Calculated properties

compound	system	functional	remark	result
amorphous oxide with a metal composition of In:Ga:Zn = 2:1:3	O atom (bonded to 3 In and 1 Zn; 2.72 Å from the defect) at an O vacancy (charge +2; the missing O was bonded to 2 In and 2 Zn; nearest metals In at 2.3 Å, In at 2.6 Å, Zn at 2.7 Å, Zn at 3.0 Å and Zn at 3.1 Å)	HSE06 on r²SCAN geometries	such values missed their lab check; a learned potential made the glass	¹⁷O quadrupolar coupling constant C_Q 2.38 MHz
S at the O site near the interface of a-SiO2 on ML MoS2	3.2 Å into the amorphous SiO2 from interface 2, at a site bonded to 2 Si	HSE06+D3(BJ)	one site in one model	spin-only total magnetic moment of the supercell, charge state 0 0.00 μ_B; nearest-neighbour distance of the S atom (S–Si), q = 0 2.097 Å; IAO partial charge on S (charge state 0) -0.42 e
hydroxylated m-HfO2(-111) (2.3 terminal OH and 2.3 μ-OH per nm²)	band of the O-H stretch of hydrogen-bonded OH bonded to two Hf (one mode per cell) at the reacting site before the step O-H* + O-Hf(OH)3* → (O)2Hf(OH)2* + H2O (earlier: HfCl4 binds at O-H and loses Cl as HCl, then H2O replaces the grafted group's Cl with OH, releasing HCl (three times)), 1.3 nm² cell	GGA-PBEsol	such values missed their lab check in r2SCAN+rVV10	harmonic normal-mode frequency 2590 cm-1
hydroxylated α-cristobalite SiO2(101) (single silanols, 4.9 OH/nm²)	reaction O-AlMe(OiPr)* + N2H4 → O-Al(OiPr)(NHNH2)* + CH4 (co-reactant's ligand exchange; following O-H* + AlMe2(OiPr) → O-AlMe(OiPr)* + CH4; the grafted Al is bonded to one O and one OH of the surface), 1.63 nm² cell	RPBE//r²SCAN+rVV10	not checked against measurements	E_rxn (non-interacting reactants to non-interacting products) -0.58 eV; net energy change from isolated reactants to isolated products at the most favorable site examined -0.84 eV; E(adsorbed products before desorption) − E(separated reactants) -0.49 eV; ΔE for desorption of the volatile product -0.10 eV